[DFT-PBE] Fe4Co3Ni [I4/mmm]: cell parameter a = 4.035 angstrom, length of lattice vector c = 11.33 angstrom
[DFT-PBE] ordered Sc0.5Ga0.5N [P3m1], neutral missing scandium atom, supercell of 36 atoms (remark: doubtful: the moment doesn't fit the electron count, so bands are partly filled on this k-mesh): net spin magnetization integrated over the cell = 2.115 μ_B, largest local magnetic moment (spin contribution) = 0.631 μ_B
[PBE+D3] cubic cadmium selenide [F-43m], neutral missing cadmium atom, supercell of 32 atoms (remark: doubtful): net spin magnetization integrated over the cell = 0.498 μ_B, largest local magnetic moment (spin contribution) = 0.033 μ_B
[rSCAN] ordered Sr0.5Ca0.5TiO3 [I-42m] (remark: doubtful: it includes the strain energy of another functional's geometry): alloy formation enthalpy from the I4/mcm parent compounds SrTiO3 and CaTiO3 = 7.794 meV atom⁻¹
[r2SCAN+D3(BJ)] In5GaSe6 [Cm]: theoretical band gap = 0.88 eV
[DFT-HSE06] Sc3In2GaN6 [C2/m], (010) surface, 9.6 Å film: theoretical direct band gap = 1.638 eV
[TPSS] IrCo2NiAl4 [Pmmm]: density of states N(E) averaged over approximately E_F ± 0.4 eV = 0.383 states/eV per atom, spin polarization near the Fermi level = 18.80 %, largest local magnetic moment (spin contribution) = 0.535 μ_B
[vdW-DF2] SnGeBi4Te8 [Cm], sheet, 1 layer: theoretical direct band gap = 0.593 eV
[HSE06@PBE] boehmite (HAlO2) [Cmc2_1], nanosheet, thickness 1 layer: electron affinity χ = 1.12 eV
[DFT-PBEsol] GaAl11 [Amm2]: cell parameter a = 9.391 angstrom, cell length b = 2.853 angstrom, length of lattice vector c = 14.69 angstrom
[DFT (LDA)] ordered Sn0.5Ge0.5S1.5Se0.5 [P1], chlorine atom occupying a sulfur lattice site (site 1 of 3), site fraction 1/18 (remark: doubtful: it includes the strain energy of another functional's geometry): substitution energy = 0.16 eV
[DFT-r2SCAN] ordered Hg0.8Zn0.2Te (11-20) [R3m], t_film = 9.1 Å: specific surface energy = 0.14 J/m²